Simulation summary

Calculations on I2SnSr3 (Fddd, #70) with r2SCAN+rVV10 yield a V/N of 40 A^3/atom.